Simulation summary

crystal  symmetry  method  result
intermetallic TiW5  Cmmm  DFT-r2SCAN  average QTAIM atomic volume of Ti 9.4 Å3; average QTAIM atomic volume of W 17.1 Å3
SrAlSn3  C2/m  DFT-r2SCAN  average QTAIM atomic volume of Sr 20.9 Å3; average QTAIM atomic volume of Al 21.1 Å3; average QTAIM atomic volume of Sn 32.9 Å3
intermetallic BaCa2Au  Immm  DFT-r2SCAN  average QTAIM atomic volume of Ba 35.2 Å3; average QTAIM atomic volume of Ca 31.0 Å3; average QTAIM atomic volume of Au 51.5 Å3
LiNb2OTe4Cl10  P1  r2SCAN+rVV10  average QTAIM atomic volume of Li 3.6 Å3; average QTAIM atomic volume of Nb 10.6 Å3; average QTAIM atomic volume of O 14.3 Å3; average QTAIM atomic volume of Te 36.1 Å3; average QTAIM atomic volume of Cl 29.2 Å3